First-principles data

Compound & Symmetry & Functional & Energy of mixing from TiPd7 and NbPd7 in the I4/mmm structure [meV/atom] \\
\hline
orthorhombic TiNbPd$_{14}$ & #65 & N12 & -3.942 \\